Simulation summary

amorphous InGaZnO4, O atom (bonded to 1 Ga and 3 Zn at 1.90 to 2.08 Å), defect-free, quenched sample 3 / LAK on r2SCAN geometries (remark: such values missed their lab check; a learned potential made the glass) / C_Q(¹⁷O): -3.25 MHz